Calculations on BaNCTeCl [P2$_{1}$/m] (+2.4% biaxial strain parallel to (100), zero out-of-plane strain) with PET-OMat-S (machine-learned potential) yield an E$_{strained}$ − E$_{unstrained}$ of 3.267 meV per atom and an average in-plane normal stress (+ tensile, − compressive) of 0.701 GPa.